{"compound": "low-density a-InGaZnO4 (ρ = 5.24 g/cm³)", "system": "Zn atom (neighbours O at 1.94, 1.95, 1.96 and 2.07 Å; nearest metal Ga at 2.63 Å; 4.95 Å from the defect) at an O vacancy holding one H (charge 0; as H on metal; the missing O was bonded to 2 In and 1 Ga; nearest metals Ga at 2.0 Å, In at 2.3 Å, In at 2.9 Å, Ga at 3.0 Å and In at 3.5 Å)", "method": "LAK on r²SCAN geometries", "remark": "not checked against measurements; a learned potential made the glass; it may ionize in a larger cell; the isotropic part lacks core polarization; this form is never the stable one in HSE06", "a_iso(⁶⁷Zn) [MHz]": 21.7, "principal ⁶⁷Zn hyperfine coupling constant of smallest magnitude [MHz]": 18.2, "principal value of A(⁶⁷Zn) with the second-largest magnitude [MHz]": 20.7, "principal ⁶⁷Zn hyperfine coupling constant of largest magnitude [MHz]": 26.3}
{"compound": "amorphous Ga-Zn oxide (Ga:Zn = 1:5)", "system": "Zn atom (neighbours O at 1.89, 1.96 and 2.09 Å; H at 1.69 Å; nearest metal Zn at 2.71 Å; 1.69 Å from the defect) at an O vacancy holding one H (charge 0; as H on metal; the missing O was bonded to 1 Ga and 2 Zn; nearest metals Ga at 1.8 Å, Zn at 1.9 Å, Zn at 1.9 Å, Zn at 3.2 Å and Zn at 3.3 Å)", "method": "r²SCAN", "remark": "not checked against measurements; a learned potential made the glass; it may ionize in a larger cell; the isotropic part lacks core polarization; this form is never the stable one in HSE06", "a_iso(⁶⁷Zn) [MHz]": 8.5, "principal ⁶⁷Zn hyperfine coupling constant of smallest magnitude [MHz]": 5.2, "principal value of A(⁶⁷Zn) with the second-largest magnitude [MHz]": 7.6, "principal ⁶⁷Zn hyperfine coupling constant of largest magnitude [MHz]": 12.6}